* Zn$_{4}$SiTe$_{6}$ (C222): an optimally tuned hybrid (PBE-based, with a spin-orbit correction) computed optimally tuned hybrid-functional separation between the lowest direct gap and the fundamental gap 0.09 eV
* LuIrB4 (Cmmm): r2SCAN net magnetic moment μ 0.00 μB per atom
* Tl$_{5}$GaS$_{4}$ (P$\bar{1}$): G₀W₀@r2SCAN computed QP gap at the G0W0 level 1.84 eV
* Li$_{3}$Te$_{2}$ (P4/nmm): r2SCAN mass density 3.87 g/cm³, energy relative to competing phases 118 meV atom⁻¹, cohesive energy E$_{c}$ 2.81 eV/atom, electronic density of states at the Fermi level N(E$_{F}$) 0.10 per eV per atom